Computed values

- a-Al2O3 with F coverage of 7.2 nm⁻², surface Al atom (bonded to F and 4 O, and to O of the adsorbate; 1.8 Å below the adsorbate-free surface's top heavy atom) beside intact adsorbed MeOH, adsorbed at a surface density of 0.90 × 10¹⁴ per cm²: PBEsol ΔSCF on r2SCAN+rVV10 geometries (remark: its lab check passed, but had no case like this; one small patch, and a learned potential made the glass; the surface is metastable, as it has a lower form) aluminum 2p3/2 core-electron binding energy shift (ΔCEBE) from the same level in the substrate 0.67 eV
- pristine NiAl (110) facet, surface Al atom (bonded to 6 Ni and 2 Al, and to N of the adsorbate; 0.4 Å above the adsorbate-free surface's top heavy atom) beside intact adsorbed Sn(NMe2)4, adsorbed at a surface density of 1.08 × 10¹⁴ per cm²: RPBE ΔSCF on r2SCAN+rVV10 geometries (remark: its lab check passed, but had no case like this; partly dissociated, with a bond stretched by over 18%) aluminum 2p3/2 core-electron binding energy shift (ΔCEBE) from the same level in the substrate 0.24 eV
- pristine RuAl (110) facet, surface Al atom (bonded to 6 Ru and 4 Al, and to W of the adsorbate; 0.1 Å below the adsorbate-free surface's top heavy atom) beside reacted W(CO)6 (split into C4O4W (on Al and Ru) and 2 × CO (on Ru)), adsorbed at a surface density of 1.00 × 10¹⁴ per cm²: RPBE ΔSCF on r2SCAN+rVV10 geometries (remark: its lab check passed, but had no case like this; other products may be lower) aluminum 2p3/2 core-electron binding energy shift (ΔCEBE) from the same level in the substrate 0.19 eV
- pristine AlN (10-10) facet, Al atom (bonded to 3 Cl, and to 2 N and Al of the surface) of intact adsorbed AlCl3, adsorbed at a surface density of 1.08 × 10¹⁴ per cm²: r2SCAN ΔSCF on r2SCAN+rVV10 geometries (remark: its lab check passed, but had no case like this; at best metastable, as a reacted form is lower) aluminum 2p3/2 core-electron binding energy shift (ΔCEBE) from the same level in the substrate 2.73 eV, Al 2p3/2 initial-state shift vs. the substrate line 2.68 eV, final-state term of ΔEB(Al 2p3/2) relative to the substrate peak 0.05 eV
- α-cristobalite SiO2(101) slab with single (Q3) silanols at a coverage of 4.9 nm⁻², Al atom (in C4H10AlO4; bonded to O and C, and to 2 O of the surface) of the adsorbed product of the step O-AlMe(OiPr)* + O3 → O-Al(OiPr)(CH2-OOOH)* (earlier: AlMe2(OiPr) monomer binds at O-H and loses Me as CH4), adsorbed at a surface density of 0.61 × 10¹⁴ per cm²: HSE06 ΔSCF on r2SCAN+rVV10 geometries (remark: not checked against measurements; the product may have lower forms) Al 2p3/2 CLS (ref. Al bonded to O and 2 C in gas-phase DMAI) 0.26 eV